crystal; symmetry; theory; compression modulus [GPa]
U2Zr7C5N4; Immm; r2SCAN meta-GGA; 228